Calculated properties

## Ba4AgIn(101) (P4/mmm), film 7.9 angstroms in thickness
SOGGA results
vacuum work function: 2.33 eV

## MoCr4(100) (I4/m), film 6.5 angstroms in thickness
PBEsol results
vacuum work function: 4.52 eV

## MgZr2Pt(110) (P4mm), film 11.7 angstroms in thickness
r2SCAN results
vacuum work function: 3.87 eV

## Ta2NbO6 (P42/mnm), (001) surface, 13.0 Å film
r2SCAN+D3(BJ) results
vacuum work function: 3.38 eV

## YNi2Ga, (11-20)-oriented slab, ~12 Å thick, indexed on the ordered crystal's axes, outermost Ga replaced by Al
PBEsol results
vacuum work function: 4.21 eV

## NbGe, (001)-oriented slab, ~10 Å thick
HSE06 results
vacuum work function: 4.07 eV

## NbMoS3Se, Br-on-Se substitution (Br(Se)) in a sheet, 1 out of 6
mTASK results
remark: doubtful
vacuum work function: 5.57 eV

## Sc2CoGa (Fm-3m), (110) surface, 4.5 Å film
PBEsol results
remark: not the ground state
vacuum work function: 3.32 eV

## V5Cr(10-10) (P6_3/mmc), film 8.5 angstroms in thickness
r2SCAN+rVV10 results
vacuum work function: 4.40 eV

## Zr3Ru2Si4 (C2/m), (010) surface, 8.0 Å film
HSE06 results
vacuum work function: 4.29 eV

## Mg3ZnAl3(0001) (P6_3/m), film 11.7 angstroms in thickness
vdW-DF2 results
vacuum work function: 3.91 eV

## Zr2Sn (I4/mcm), (101) surface, 6.6 Å film
optB88-vdW results
vacuum work function: 3.37 eV